Simulation summary

Task: estimate the r2SCAN+rVV10 shifted to the HSE06 gap result for K3Sc2UTe6 [C2/m, no. 12].
Answer: refractive index at long wavelengths 2.60, electronic permittivity 6.77, refractive index at 589 nm 2.60, birefringence at long wavelengths 0.324, birefringence at 589 nm 0.206 and onset of direct absorption at 1 per μm 1.32 eV

Task: estimate the r2SCAN+rVV10 shifted to the HSE06 gap result for (H3O)Nd(SO4)2 [P2_1/c, no. 14].
Answer: refractive index at long wavelengths 1.67, electronic permittivity 2.79, refractive index at 589 nm 1.68, birefringence at long wavelengths 0.023, birefringence at 589 nm 0.025 and Abbe number 73

Q: What does r2SCAN+rVV10 shifted to the HSE06 gap give for Mg4Se3S [Pmn21]?
A: The refractive index at long wavelengths is 2.06, the electronic permittivity is 4.25, the refractive index at 589 nm is 2.14, the birefringence at long wavelengths is 0.018, the birefringence at 589 nm is 0.022 and the Abbe number is 20.

Q: What does r2SCAN+rVV10 shifted to the HSE06 gap give for Mg2SnSiAs4 [I-4, no. 82]?
A: The refractive index at long wavelengths is 3.02, the electronic permittivity is 9.13, the refractive index at 589 nm is 3.62, the birefringence at long wavelengths is 0.046, the birefringence at 589 nm is 0.113 and the onset of direct absorption at 1 per μm is 1.99 eV.